We ran DFT (r2SCAN) on rhombohedral copper aluminum selenide CuAlSe2 in R3m and found that its permittivity at 633 nm (ε1) is 9.4 and its permittivity at 633 nm (ε2) is 2.2. We ran r2SCAN+rVV10 on monoclinic MgIn2Bi2 intermetallic in Cm and found that its permittivity at 633 nm (ε1) is -1.4 and its permittivity at 633 nm (ε2) is 35. We ran DFT (r2SCAN) on Ca5Au2 in C2/c and found that its permittivity at 633 nm (ε1) is -8.3 and its permittivity at 633 nm (ε2) is 9.4. We ran DFT (r2SCAN) on V3MoMn4 in Pmmm and found that its permittivity at 633 nm (ε1) is 7.7 and its permittivity at 633 nm (ε2) is 18. We ran DFT (r2SCAN) on monoclinic Y4Ni4Ga intermetallic in C2/m and found that its permittivity at 633 nm (ε1) is -3.2 and its permittivity at 633 nm (ε2) is 19. When TiV2Re3 in P4/mmm is calculated with DFT (r2SCAN), the permittivity at 633 nm (ε1) is 4.1 and the permittivity at 633 nm (ε2) is 24. When monoclinic Y6Ge2TeS3 in C2/m is calculated with DFT (r2SCAN), the permittivity at 633 nm (ε1) is 4.2 and the permittivity at 633 nm (ε2) is 8.7. We ran r2SCAN+rVV10 on AgHg2GaSe4 in I-42m and found that its permittivity at 633 nm (ε1) is 11 and its permittivity at 633 nm (ε2) is 4.4.